First-principles data

GGA-PBEsol gives TiPd2Au4 (C2/m, no. 12) a formation energy of -0.35 eV per atom. optB88-vdW gives Ag3SnSb (P2_1/m, no. 11) (remark: doubtful: it includes the strain energy of another functional's geometry) a formation energy of 0.17 eV per atom. vdW-DF-C09 gives MoReS4 (Cm, no. 8) (remark: doubtful: it includes the strain energy of another functional's geometry) a formation energy of -0.84 eV per atom. PET-OMat-S+D3(BJ) (machine-learned potential) gives ordered LiBr0.5I0.5 (Cm, no. 8) a formation energy of -1.61 eV per atom. r2SCAN+D3(BJ) gives La3InSn3 (C2/m, no. 12) a formation energy of -0.84 eV per atom. GGA-PBEsol gives Hf2MoPd (P4/mmm, no. 123) a formation energy of -0.45 eV per atom. r2SCAN+D3(BJ) predicts that a two-dimensional structure of ZrTeHI (R3m, no. 160) (1-layer slab) has a formation energy of -0.99 eV per atom. rev-vdW-DF2 gives Cu2MoSe4 (P-42m, no. 111) a formation energy of -0.30 eV per atom. DFT-LDA predicts that B5N2P2As (I-4m2, no. 119) (remark: doubtful: it includes the strain energy of another functional's geometry) has a formation energy of -0.31 eV per atom. r2SCAN+D3(BJ) predicts that a two-dimensional structure of HfZrVS6 (R3, no. 146) (1-layer slab) has a formation energy of -1.48 eV per atom. GGA-PBEsol gives Cs2AgBiI4Br2 (I4/mmm) a formation energy of -1.11 eV per atom. HSE06 hybrid DFT predicts that CaMgIn (P-62m, no. 189) (remark: doubtful: it includes the strain energy of another functional's geometry) has a formation energy of -0.36 eV per atom. r2SCAN+SOC gives Pt3In8Ga (Pm-3m, no. 221) (remark: doubtful: it includes the strain energy of another functional's geometry) a formation energy of -0.46 eV per atom. r2SCAN meta-GGA predicts that ordered HgS0.5Te0.5 (I-42d, no. 122) has a formation energy of -0.20 eV per atom. DFT-LDA predicts that Pd2PtNiS8 (C2/m) (remark: doubtful: it includes the strain energy of another functional's geometry) has a formation energy of -0.44 eV per atom. r2SCAN+D3(BJ)-ATM predicts that Magnéli phase Ti6O11 (remark: doubtful: it includes the strain energy of another functional's geometry) has a formation energy of -3.32 eV per atom. Experiment gives it a formation enthalpy of -5248.1 kJ/mol (298 K).